First-principles data

r²SCAN+rVV10 gives the reaction O-H* + Mo(PhEt)2 → O-Mo(PhEt)(PhEt·H)* (Mo(PhEt)2 = bis(ethylbenzene)molybdenum) on OH-functionalized 4H-SiC(0001) with one group on each top-layer Si atom (0.98 nm² cell) (remark: this method missed its lab check on barriers; a lower path may exist; an electron probably moves on adsorption; crowded by its periodic images; on the hexagonally stacked one of this polytype's two terraces) an ETS − EIS, with the adsorbed state as initial state (IS) of 2.42 eV. rev-vdW-DF2//r²SCAN+rVV10 gives the reaction [C2H5O]* + RuCp2 → C5H5* + [C2H5O]Ru(C5H5) (RuCp2 = bis(cyclopentadienyl)ruthenium) at a full inhibitor layer of ethanol (bound by EtOH → C2H5O* + ½ H2; 5.7 per nm²) on clean Ru(0001) (1.57 nm² cell) (remark: not checked against measurements; a lower path may exist; from a constrained structure, not a true saddle) an ETS − EIS, with the adsorbed state as initial state (IS) of 3.70 eV. HSE06-D3(BJ)//r²SCAN+rVV10 predicts that the reaction Si-H* + RuCp2 → Si-Ru(C5H5)* + CpH (RuCp2 = bis(cyclopentadienyl)ruthenium) on Si(100)-(2×1):NH2,H (one pair per dimer, NH2 confined to one side of the dimer row) (1.18 nm² cell) (remark: r2SCAN+rVV10 missed its lab check on barriers) has an ETS − EIS, with the adsorbed state as initial state (IS) of 2.39 eV and a TS energy relative to separated reactants of 1.67 eV. rev-vdW-DF2//r²SCAN+rVV10 gives the reaction Ru(acac)(CO)2* + H2 → RuH(CO)2* + Hacac on methylated amorphous SiO2 (a model of SiOCH), with 2.8 Si-CH3 and 1.4 OH per nm², carrying the product of O-H* + Ru(acac)2(CO)2 → O-Ru(acac)(CO)2* + Hacac (1.45 nm² cell) (remark: not checked against measurements; one patch of a glass that a learned potential made; the slab may have a lower form) an ETS − EIS, with the adsorbed state as initial state (IS) of 0.80 eV, a TS energy relative to separated reactants of 0.39 eV, a reaction energy from the separated reactants to the adsorbed products of -0.72 eV, a reaction energy to the fully separated products, referenced to the separated reactants of 0.64 eV, a ΔE_rxn (separated reactants → separated products, surface annealed) of 0.53 eV and an energy required to desorb the gaseous product of 1.36 eV. r²SCAN+rVV10 predicts that the reaction Ru(EtCp)2 → Ru(EtCp)* + EtCp* (Ru(EtCp)2 = bis(ethylcyclopentadienyl)ruthenium) at a full inhibitor layer of aniline (bound by aniline → C6H6N* + ½ H2; 3.0 per nm²) on clean Rh(111) (0.99 nm² cell) (remark: not checked against measurements; an unconfirmed saddle; crowded by its periodic images; r2SCAN+rVV10's magnetism here may be an artefact; the inhibitors move aside, over an unknown barrier) has an ETS − EIS, with the adsorbed state as initial state (IS) of 4.05 eV. ωB97M-V//r²SCAN+rVV10 predicts that the reaction MoH(C5H5)2* + H2 → MoH2(C5H5)2* + H* (with that H on an atom that held the fragment, and then MoC10H12 leaves to the gas) on β-Si3N4(0001) with 6.0 OH and 6.0 NH per nm², carrying the product of O-H* + MoCp2H2 → O-MoH(C5H5)2* + H2 (1.50 nm² cell) (remark: not checked against measurements; the slab has a lower form) has an ETS − EIS, with the adsorbed state as initial state (IS) of 1.54 eV, a TS energy relative to separated reactants of 1.45 eV, a reaction energy from the separated reactants to the adsorbed products of -0.41 eV, a reaction energy to the fully separated products, referenced to the separated reactants of 0.59 eV and an energy required to desorb the gaseous product of 1.00 eV. r²SCAN+rVV10 predicts that the reaction Ru(cymene)(chd) → Ru(cymene)* + chd (with further changes of bonds; Ru(cymene)(chd) = (1,3-cyclohexadiene)(p-cymene)ruthenium) on TiN(111), with a full layer of O in the places of the next N, and H on one O in three (0.93 nm² cell) (remark: this method missed its lab check on barriers; crowded by its periodic images; other bonds change too) has an ETS − EIS, with the adsorbed state as initial state (IS) of 1.99 eV and a TS energy relative to separated reactants of 0.63 eV. r²SCAN+rVV10 predicts that the reaction Ru(CO)3(C4H5)* + H2 → Ru(CO)2(C4H5)(H2)* + CO on wurtzite CoO(0001) with 5.7 bridging OH per nm² (a model of cobalt's native oxide), carrying the product of Ru(tmm)(CO)3 → C7H5O3Ru* + H* (by C-H scission, and then H2O leaves to the gas, taking the surface's OH with it) (1.40 nm² cell) (remark: not checked against measurements; a lower path may exist; the precursor's own reaction is doubtful) has an ETS − EIS, with the adsorbed state as initial state (IS) of 1.87 eV and a TS energy relative to separated reactants of 1.58 eV. RPBE//r²SCAN+rVV10 gives the reaction C4H7O2* → C4H7O* + O* at a full inhibitor layer of butanoic acid (bound by nPrCOOH → C4H7O2* + ½ H2; 6.1 per nm²) on clean Cu(111) (1.48 nm² cell) (remark: r2SCAN+rVV10 missed its lab check on layers' densities and losses) an activation barrier of 2.43 eV. r²SCAN+rVV10 predicts that the reaction MoO2Br2 → MoOBr2* + O* on bare cubic TaN(100), distorted (1.54 nm² cell) (remark: this method missed its lab check on barriers; a higher saddle may lie on the way; its electronic state is in doubt; other bonds change too; the ideal slab's distortion is peculiar to this cell; the saddle may be that of another motion) has an ETS − EIS, with the adsorbed state as initial state (IS) of 1.21 eV and a TS energy relative to separated reactants of -5.55 eV. optB88-vdW//r²SCAN+rVV10 gives the reaction Ru(chd)(CO)2* + H2 → RuH(CO)2(chd·H)* (and then RuC8H10O2 leaves to the gas) on Ru(chd)(CO)3-dosed a-Al2O3, 7.2 OH/nm², i.e. Ru(chd)(CO)3 → Ru(chd)(CO)2* + CO (1.11 nm² cell) (remark: not checked against measurements; one patch of a glass that a learned potential made; the saddle covers only part of the step; the saddle may be that of another motion; the slab has a lower form) an ETS − EIS, with the adsorbed state as initial state (IS) of 0.78 eV and a TS energy relative to separated reactants of 0.65 eV. optB88-vdW//r²SCAN+rVV10 gives the reaction MoO2Br* + H2 → (MoO2Br·H2)* (with its H-H bond parted) on amorphous MoO3 (OH coverage 4.1 nm⁻²) as native molybdenum oxide, functionalized via O-H* + MoO2Br2 → O-MoO2Br* + HBr (1.46 nm² cell) (remark: not checked against measurements; a structure isn't fully relaxed; one patch of a glass that a learned potential made; the path was followed in a higher electronic state; the precursor's own reaction is doubtful) an ETS − EIS, with the adsorbed state as initial state (IS) of 1.78 eV and a TS energy relative to separated reactants of 1.69 eV. rev-vdW-DF2//r²SCAN+rVV10 predicts that the reaction Mo(CO)2(NO)* + H2 → MoH(CO)2(NO)* + H* (with that H on an atom that held the fragment) on Cu2O(100) with 5.6 bridging OH per nm² (a model of copper's native oxide), carrying the product of O-H* + Mo(MeCp)(CO)2(NO) → O-Mo(CO)2(NO)* + MeCpH (1.43 nm² cell) (remark: not checked against measurements) has an ETS − EIS, with the adsorbed state as initial state (IS) of 1.04 eV, a TS energy relative to separated reactants of 0.96 eV and a reaction energy from the separated reactants to the adsorbed products of -0.20 eV. HSE06-D3(BJ)//r²SCAN+rVV10 gives the reaction Mo(MeCp)(CO)2(NO) → Mo(MeCp)(CO)(NO)* + CO (Mo(MeCp)(CO)2(NO) = dicarbonyl(methylcyclopentadienyl)(nitrosyl)molybdenum) on amorphous Ta2O5 with 4.7×10¹⁴ OH/cm² (1.27 nm² cell) (remark: r2SCAN+rVV10 missed its lab check on barriers; one patch of a glass that a learned potential made; other bonds change too; the slab has a lower form) an ETS − EIS, with the adsorbed state as initial state (IS) of 1.54 eV and a TS energy relative to separated reactants of 0.02 eV. r²SCAN+rVV10 gives the reaction Hf(NEtMe)4 → Hf(NEtMe)3* + NEtMe* (with further changes of bonds; Hf(NEtMe)4 = tetrakis(ethylmethylamido)hafnium) on clean NiSi(010) (Pnma setting, b the shortest axis) (2.26 nm² cell) (remark: this method missed its lab check on barriers; other bonds change too; the saddle may be that of another motion; the slab has a lower form) an ETS − EIS, with the adsorbed state as initial state (IS) of 1.14 eV and a TS energy relative to separated reactants of -2.07 eV. RPBE//r²SCAN+rVV10 gives the reaction O-H* + MoO2Br2 → O-MoO2Br* + HBr on model ruthenium native oxide, disordered RuO2 on Ru(0001), OH density 3.8 per nm² (1.57 nm² cell) (remark: r2SCAN+rVV10 missed its lab check on barriers; includes a change of the surface's moments; its electronic state is in doubt; one patch of a glass that a learned potential made; the adsorbed molecule has a nearly broken bond) an ETS − EIS, with the adsorbed state as initial state (IS) of 0.90 eV. optB88-vdW//r²SCAN+rVV10 gives the reaction Ru(EtCp)* + H2 → RuH(EtCp)* + H* (with that H on an atom that held the fragment) on amorphous WO3 with 4.1 OH per nm² (a model of tungsten's native oxide), carrying the product of O-H* + Ru(EtCp)(dmpd) → O-Ru(EtCp)* + Hdmpd (1.46 nm² cell) (remark: not checked against measurements; one patch of a glass that a learned potential made; the adsorbed and transition states count from slightly different forms of the surface; the precursor's own reaction is doubtful; the reference surface relaxed to a lower form) an ETS − EIS, with the adsorbed state as initial state (IS) of 1.26 eV. optB88-vdW//r²SCAN+rVV10 predicts that the reaction Ru(tmm)(CO)3 → Ru(tmm)(CO)2* + CO* (Ru(tmm)(CO)3 = tricarbonyl(trimethylenemethane)ruthenium) on H-terminated Co(0001) with one H atom in every fcc hollow (0.84 nm² cell) (remark: r2SCAN+rVV10 missed its lab check on barriers; a lower path may exist) has an ETS − EIS, with the adsorbed state as initial state (IS) of 2.12 eV and a TS energy relative to separated reactants of 1.53 eV. rev-vdW-DF2//r²SCAN+rVV10 gives the reaction C2H5O* + H2 → EtOH + H* at a full inhibitor layer of ethanol (bound by EtOH + OH* → C2H5O* + H2O; 4.5 per nm²) on hydroxylated monoclinic ZrO2(-111), with 4.5 bridging OH per nm² (1.33 nm² cell) (remark: r2SCAN+rVV10 missed its lab check on layers' densities and losses) an ETS − EIS, with the adsorbed state as initial state (IS) of 1.34 eV, a TS energy relative to separated reactants of 1.24 eV, a reaction energy from the separated reactants to the adsorbed products of 0.90 eV, a reaction energy to the fully separated products, referenced to the separated reactants of 1.92 eV and an energy required to desorb the gaseous product of 1.01 eV. optB88-vdW//r²SCAN+rVV10 gives the reaction O-H* + Hf(OiPr)4 → O-Hf(OiPr)3* + iPrOH (Hf(OiPr)4 = tetraisopropoxohafnium) at a full inhibitor layer of aniline (bound by aniline + OH* → C6H6N* + H2O; 4.2 per nm²), less one molecule per cell, on amorphous HfO2 with 6.7×10¹⁴ OH/cm² (1.19 nm² cell) (remark: not checked against measurements; crowded by its periodic images; from a constrained structure, not a true saddle; one patch of a glass that a learned potential made; the true top may be higher) an ETS − EIS, with the adsorbed state as initial state (IS) of 0.84 eV. r²SCAN+rVV10 predicts that the reaction Mo(PhEt)2 → Mo(PhEt)* + PhEt (Mo(PhEt)2 = bis(ethylbenzene)molybdenum) on amorphous InGaZnO4 with 6.9×10¹⁴ OH/cm² (1.16 nm² cell) (remark: this method missed its lab check on barriers; a lower path may exist; an electron probably moves on adsorption; crowded by its periodic images; one patch of a glass that a learned potential made; the slab has a lower form) has an ETS − EIS, with the adsorbed state as initial state (IS) of 1.47 eV. rev-vdW-DF2//r²SCAN+rVV10 predicts that the reaction Si-H* + Hf(NEtMe)4 → Si-Hf(NEtMe)3* + HNEtMe (Hf(NEtMe)4 = tetrakis(ethylmethylamido)hafnium) on H-terminated Si0.5Ge0.5(100)-(2×1) (one H per dimer atom) (1.22 nm² cell) (remark: r2SCAN+rVV10 missed its lab check on barriers; crowded by its periodic images; one random arrangement of the alloy) has an ETS − EIS, with the adsorbed state as initial state (IS) of 0.54 eV. rev-vdW-DF2//r²SCAN+rVV10 gives the reaction C8H10N* + H2O → PhNMe2 + OH* at a full inhibitor layer of N,N-dimethylaniline (bound by PhNMe2 → C8H10N* + ½ H2; 2.0 per nm²) on clean W(110) (1.48 nm² cell) (remark: r2SCAN+rVV10 missed its lab check on layers' densities and losses; a higher saddle may lie on the way; a lower path may exist) an ETS − EIS, with the adsorbed state as initial state (IS) of 1.36 eV and a TS energy relative to separated reactants of 1.13 eV. HSE06-D3(BJ)//r²SCAN+rVV10 gives the reaction O-H* + Hf(MeCp)2Me(OMe) → O-Hf(MeCp)2(OMe)* + CH4 (Hf(MeCp)2Me(OMe) = methoxo(methyl)bis(methylcyclopentadienyl)hafnium) on amorphous Si2N2O with surface coverages of 1.7 nm⁻² for NH2, 3.4 nm⁻² for OH and 3.4 nm⁻² for NH (1.18 nm² cell) (remark: r2SCAN+rVV10 missed its lab check on barriers; its edge-sharing tetrahedra may be unusually reactive; one patch of a glass that a learned potential made; the slab has a lower form) an ETS − EIS, with the adsorbed state as initial state (IS) of 0.99 eV and a TS energy relative to separated reactants of -0.30 eV.